## Mg₆Zn₂S₃O₂SeTe₂ (No. 25)
r2SCAN results
formation energy: -1.4 eV per atom

## Fr₃RbCu₃Ag (No. 69)
PET-MAD-S 1.6 (machine-learned potential) results
formation energy: 0.5 eV per atom

## LiSr4B3N6 (Im-3m)
PBEsol results
formation energy: -1.2 eV per atom

## Cs₂PdTeSe (No. 26)
PBEsol results
formation energy: -0.9 eV per atom

## ZnGaNS (No. 26)
PBEsol results
formation energy: -0.5 eV per atom

## Sr₂Ca₂MgCdP₄ (No. 8)
LDA results
remark: doubtful: it includes the strain energy of another functional's geometry
formation energy: -1.1 eV per atom

## HfZr₂Ru₃ (No. 164)
r2SCAN+rVV10+SOC results
remark: doubtful: it includes the strain energy of another functional's geometry
formation energy: -0.8 eV per atom

## Sr₂OSe (No. 63)
PBEsol results
formation energy: -2.3 eV per atom

## Ni₇Al₃ (No. 12)
r2SCAN+rVV10 results
formation energy: -0.5 eV per atom

## Sr2Nb2O7 (Cmc21)
SOGGA11 results
remark: doubtful: it includes the strain energy of another functional's geometry
formation energy: -2.6 eV per atom

## FePt₂Ni₈ (No. 12)
r2SCAN results
formation energy: -0.1 eV per atom

## HfZr₂N (No. 36)
r2SCAN results
formation energy: -1.0 eV per atom

## HfTiNb₄Ga₆ (No. 12)
PBEsol results
formation energy: -0.4 eV per atom

## GdFe₂B₂ (No. 139)
r2SCAN results
formation energy: -0.3 eV per atom

## Ti₄CP₂N (No. 164)
PET-OMAD-S (machine-learned potential) results
formation energy: -1.4 eV per atom

## TiNiSnS3 (P21/m)
vdW-DF2 results
formation energy: -0.9 eV per atom

## MgSc₂Ni (No. 123)
PBEsol results
formation energy: -0.3 eV per atom

## Ta₂Pt₄Ni₃ (No. 12)
PBEsol results
formation energy: -0.6 eV per atom

## Ta5Pt (C2/m)
HSE06 results
remark: doubtful: it includes the strain energy of another functional's geometry
formation energy: -0.3 eV per atom

## Mg₃Pd₃Ga₂ (No. 63)
HSE06 results
remark: doubtful: it includes the strain energy of another functional's geometry
formation energy: -0.7 eV per atom

## Bi2Si3O9 (P63/m)
r2SCAN results
formation energy: -2.4 eV per atom

## ZrTiNb2I12 (C2/m)
PET-OMat-S (machine-learned potential) results
remark: doubtful: it includes the strain energy of another functional's geometry
formation energy: -0.8 eV per atom

## GdPd2SiGe (Cmcm)
PBEsol results
formation energy: -0.9 eV per atom

## Be₂Ge₂PSbAs₂ (No. 1)
rSCAN results
remark: doubtful: it includes the strain energy of another functional's geometry
formation energy: -0.2 eV per atom

## MoGeSi (P4/nmm)
r2SCAN results
formation energy: -0.3 eV per atom

## Rb₃CoH₆ (No. 225)
MACE-MPA-0 (machine-learned potential) results
formation energy: -0.2 eV per atom

## PtSbAs (No. 14)
PET-OMAD-S (machine-learned potential) results
formation energy: -0.5 eV per atom

## Cd₂Mg₃HgZn₂S₈ (No. 5)
r2SCAN results
formation energy: -1.1 eV per atom

## Ti₃Nb₃Ge₂Si (No. 189)
r2SCAN results
formation energy: -0.7 eV per atom

## SnWMoSe3S3 (Cm)
r2SCAN+D3(BJ) results
formation energy: -0.5 eV per atom

## Sr₆N₂OF₃ (No. 12)
HSE06 results
remark: doubtful: it includes the strain energy of another functional's geometry
formation energy: -2.1 eV per atom

## HgVO3 (P-1)
LDA results
remark: doubtful: it includes the strain energy of another functional's geometry
formation energy: -1.9 eV per atom